First-principles data

[ωB97X-D3(BJ)] gaseous La(allyl)3⁺, doublet, cation of: tris(allyl)lanthanum: zero-point energy = 5.628 eV
[LAK on r²SCAN geometries] amorphous InGaZnO_x (In/Ga/Zn molar ratio 2/1/2), Zn atom (bonded to 4 O at 1.89 to 2.11 Å), pristine structure from quench run 5 (remark: such values missed their lab check; a learned potential made the glass): quadrupole coupling C_Q of ⁶⁷Zn = 25.3 MHz